{"compound": "SrCu3O4 (strontium copper oxide)", "space_group": "Cmmm, #65", "system": "Sb substitutional on Cu (site 1 of 2), 1 in 12", "method": "r2SCAN meta-GGA", "mean density of states in a window of roughly ±0.4 eV centred on EF [states/eV per atom]": 0.183, "spin polarisation in the vicinity of the Fermi level [%]": -45.28, "net magnetic moment of the simulation cell (spin only) [μB]": 4.258, "highest spin magnetic moment among all atomic sites [μB]": 0.528}
{"compound": "In2ZrI6", "space_group": "R-3", "method": "r2SCAN+rVV10", "electron effective mass m* [m0]": 1.47}
{"compound": "V3Cr4 intermetallic", "space_group": "R-3, #148", "system": "Mn substitutional on Cr (next to 8 Cr), 1 in 16", "method": "HSE06 hybrid DFT", "mean density of states in a window of roughly ±0.4 eV centred on EF [states/eV per atom]": 0.572}
{"compound": "ZrVMoGe2 (zirconium vanadium molybdenum germanide)", "space_group": "Pmc21, #26", "method": "HSE06 hybrid DFT", "calculated VBM–CBM gap [eV]": 0.0}
{"compound": "La6CoZn2", "space_group": "P-62m", "system": "neutral Co interstitial, 27-atom cell", "method": "r2SCAN meta-GGA", "mean density of states in a window of roughly ±0.4 eV centred on EF [states/eV per atom]": 1.043}
{"compound": "MgScHf intermetallic", "space_group": "P4/nmm, #129", "system": "(100) facet, 7.9 Å film", "method": "DFT (PBEsol)", "mean density of states in a window of roughly ±0.2 eV centred on EF [states/eV per atom]": 1.254}
{"compound": "RbKS (rubidium potassium sulfide)", "space_group": "Pnma, #62", "system": "(100) facet, 12.2 Å film", "method": "r2SCAN meta-GGA", "surface energy γ [J m⁻²]": 0.3}
{"compound": "YGaI4 (yttrium gallium iodide)", "space_group": "C2/m, #12", "method": "rVV10", "V/N [Å³/atom]": 40}
{"compound": "Ca4Sc4AlZn15 intermetallic", "space_group": "R3m, #160", "method": "HISS", "remark": "doubtful: the average over energy may be far from the value at the Fermi level itself, and can even change the other way", "mean density of states in a window of roughly ±0.4 eV centred on EF [states/eV per atom]": 0.362}
{"compound": "YAgAl2", "space_group": "C2/m", "system": "neutral Y vacancy (16-fold site), 36-atom cell", "method": "rev-vdW-DF2", "mean density of states in a window of roughly ±0.4 eV centred on EF [states/eV per atom]": 0.493}
{"compound": "Zr2Pd3NiAl2", "space_group": "P3m1", "system": "(11-20) surface, 4.2 Å film", "method": "HSE06 hybrid DFT", "work function Φ [eV]": 4.3}
{"compound": "InGa2", "space_group": "Fd-3m", "system": "Pb substituting for In, 1 in 8", "method": "AM05", "remark": "doubtful", "mean density of states in a window of roughly ±0.4 eV centred on EF [states/eV per atom]": 0.476}
{"compound": "Nb3Zn intermetallic", "space_group": "Pm-3n, #223", "system": "neutral Zn vacancy, 32-atom cell, Nb-rich", "method": "DFT (PBEsol)", "E_form [eV]": 3.1}
{"compound": "MoPt2", "space_group": "Immm", "system": "(100) surface, 8.2 Å film", "method": "vdW-DF3-opt1", "mean density of states in a window of roughly ±0.2 eV centred on EF [states/eV per atom]": 0.796}
{"compound": "ScPtNiSn", "space_group": "F-43m", "method": "HSE12s", "mean density of states in a window of roughly ±0.4 eV centred on EF [states/eV per atom]": 0.376}
{"compound": "Cd5Hg2ZnS8", "space_group": "P1", "system": "neutral Hg-on-Cd antisite (site 3 of 5), 32-atom cell, from the pure elements", "method": "GAM", "remark": "doubtful: it includes the strain energy of another functional's geometry", "E_form [eV]": 1.3}
{"compound": "ScPd14Zn intermetallic", "space_group": "P4/mmm, #123", "system": "neutral Pd vacancy (site 5 of 5), 32-atom cell", "method": "r2SCAN meta-GGA", "mean density of states in a window of roughly ±0.4 eV centred on EF [states/eV per atom]": 0.999}
{"compound": "PtAl4Si (platinum aluminum silicide)", "space_group": "P4/mmm, #123", "method": "r2SCAN meta-GGA", "unit-cell parameter a [Å]": 4.247, "c lattice constant [Å]": 5.780}
{"compound": "AcOCl", "space_group": "P4/nmm, #129", "method": "DFT (PBEsol)", "relative permittivity εr (electronic contribution, averaged over directions)": 4.171, "mean long-wavelength refractive index": 2.042, "birefringence n∥ − n⊥ relative to the optic axis": -0.031}
{"compound": "Nb3Mo3AgAl", "space_group": "R3", "method": "r2SCAN+SOC", "mean density of states in a window of roughly ±0.4 eV centred on EF [states/eV per atom]": 1.003}
{"compound": "CoPt3Ni3 intermetallic", "space_group": "Imm2, #44", "system": "(010) facet, 3.6 Å film", "method": "r2SCAN meta-GGA", "mean density of states in a window of roughly ±0.2 eV centred on EF [states/eV per atom]": 1.026, "spin polarisation in the vicinity of the Fermi level [%]": -61.28, "highest spin magnetic moment among all atomic sites [μB]": 2.240}
{"compound": "Nb3Au intermetallic", "space_group": "Pm-3n, #223", "system": "Zr substitutional on Au, 25% Zr", "method": "BLYP", "mean density of states in a window of roughly ±0.4 eV centred on EF [states/eV per atom]": 1.168}
{"compound": "BeCu2I4 (beryllium copper iodide)", "space_group": "I-42m, #121", "system": "(101) facet, 10.5 Å film", "method": "r2SCAN meta-GGA", "CBM depth below vacuum [eV]": 2.3}
{"compound": "beta-K2SO4-type Ba2SiO4", "system": "Sr substitutional on Ba (7-fold site), 1 in 8", "method": "SOGGA11", "remark": "doubtful: it includes the strain energy of another functional's geometry", "substitution energy E_sub [eV]": -0.1}